| Crystal | Case | Functional | Remark | kt² [%] |
|---|---|---|---|---|
| wurtzite AlN with Ca on 16.7% of the cation sites and Zr on 16.7% of the cation sites | (0001) film at -1% biaxial strain, one quasi-random Al32Ca8Zr8N48 cell | r2SCAN+rVV10 | this method missed its lab check | 8.6 |